DFT results

When Li2Mg4GeAs2 in #156 is calculated with HSE06, the theoretical band gap is 0.87 eV.

We ran GGA-PBE on BaI6 in #124 and found that its theoretical band gap is 1.66 eV.

We ran HSEsol on NaBeSb in #194 and found that its theoretical band gap is 1.42 eV.

When MoAl in P4/nmm is calculated with GGA-PBE, the theoretical band gap is 0.00 eV.

We ran r²SCAN+rVV10 on Tl3W2Cl9 in #160 and found that its theoretical band gap is 1.27 eV.

We ran HSE06 on Li3LaBi2 in P-3m1 and found that its theoretical band gap is 0.33 eV.

When KFeTe2 in #12 is calculated with HSE06, the theoretical band gap is 1.29 eV.

When LiH4BO4 in #3 is calculated with r²SCAN+rVV10, the theoretical band gap is 6.29 eV.

When TlLaMnO4 in P4/nmm is calculated with r²SCAN, the theoretical band gap is 0.00 eV.

We ran r²SCAN+rVV10 on Li3InCl6 in P1 and found that its theoretical band gap is 3.49 eV.

When YHfSbO6 in #149 is calculated with HSE06, the theoretical band gap is 5.14 eV.

When Li4MnO3 in #119 is calculated with r²SCAN, the theoretical band gap is 2.76 eV.

When TiWCo2Ge2 in #122 is calculated with r²SCAN, the theoretical band gap is 1.08 eV.

We ran r²SCAN+rVV10 on PaAsTe in P4/nmm and found that its theoretical band gap is 0.00 eV.

When tetragonal CsPbI3 is calculated with HSE06, the theoretical band gap is 1.95 eV.

We ran HSE06 on AgHgGaSe3 in #20 and found that its theoretical band gap is 1.53 eV.

We ran HSE06 on NaLiGaSb in #216 and found that its theoretical band gap is 0.69 eV.

When Mg2H(BH4)3 in R32 is calculated with r²SCAN, the theoretical band gap is 6.54 eV.

We ran GGA-PBE on Sc2Ti4Cu3 in #139 and found that its theoretical band gap is 0.00 eV.

When TmMgPd2H3 in R-3m is calculated with r²SCAN (remark: 4f levels left out), the theoretical band gap is 0.00 eV.

When K3W2Mo2O12 in #123 is calculated with r²SCAN, the theoretical band gap is 0.00 eV.

We ran HSE06 on CsPd2Br5 in C2/c and found that its theoretical band gap is 1.56 eV.

When LiCu3Br3Cl in #160 is calculated with HSE06, the theoretical band gap is 2.88 eV.

We ran DD-r²SCANH with spin-orbit coupling on KNaLu2O4 in #166 and found that its theoretical band gap is 6.98 eV.

We ran r²SCAN on SiC in #36 and found that its theoretical band gap is 2.93 eV. As measured, SiC (6H, P63mc) has a band gap of 2.86 eV (300 K).

We ran HSE06 on VOF in #198 and found that its theoretical band gap is 1.83 eV.

We ran r²SCAN+rVV10 on Pb5Hg2Br10 in Amm2 and found that its theoretical band gap is 2.14 eV.

When Sr3Ga2As4 in #15 is calculated with r²SCAN+rVV10, the theoretical band gap is 1.07 eV.

When NaLaO2 in #59 is calculated with GGA-PBEsol, the theoretical band gap is 3.45 eV.

We ran r²SCANh on CsLuO2 in #166 and found that its theoretical band gap is 3.57 eV.

When O3-NaCoO2 is calculated with r²SCAN+U, the theoretical band gap is 2.76 eV.

When LaZn3As3 in #194 is calculated with HSE06, the theoretical band gap is 0.57 eV.